DFT results

crystal, space group, method, remark, excess enthalpy over a mechanical mixture of F-43m TaFeNiAl and F-43m TaFeNiGa [meV/atom]
Ta3Fe3Ni3Al2Ga, Imm2, HSE06, doubtful: it includes the strain energy of another functional's geometry, -0.373